{"formula": "initially bare Al(100), then modified (added F: 12.6 per nm²)", "case": "recoil ejection of AlF from the surface, kick along the outward normal to the group AlF as a whole with ligands that it shared with its neighbours, which has 5 Al-F, 2 Al-Al and 1 F-Al bonds to the surface and whose Al lies 1.16 Å below the highest atom, 1.27 nm² cell at 0 K", "xc": "DFT (r2SCAN)", "mean Al–F anchoring bond length, pre-kick [angstrom]": 1.82, "mean length of its Al-Al bonds to the surface before the kick [angstrom]": 2.82, "F–Al internuclear separation for the bond holding it to the surface before the recoil is applied [angstrom]": 1.91, "Al-F bond length within the group before the kick [angstrom]": 1.82, "total Bader charge of the group before recoil [e]": 1.65, "pre-kick Bader charge of the kicked Al [e]": 2.56}